Calculated properties

1. GaN (P63mc), B4 structure, tensile axis ∥ [0001], uniaxial stress state: r2SCAN meta-GGA stored elastic energy at 1% elongation 1.2 meV per atom, stored elastic energy at 2.5% elongation 7.9 meV per atom, stored elastic energy at 5% elongation 31.3 meV per atom, stored elastic energy at 7.5% elongation 68.3 meV per atom, stored elastic energy at 10% elongation 116.9 meV per atom, stored elastic energy at 12.5% elongation 173.4 meV per atom